Simulation summary

LAK predicts that D022 vanadium trialuminide has a density of states within about 0.4 eV of the Fermi level of 0.244 states/eV per atom.
revTPSS predicts that orthorhombic SnGe11 (space group C222) has a density of states within about 0.4 eV of the Fermi level of 0.051 states/eV per atom.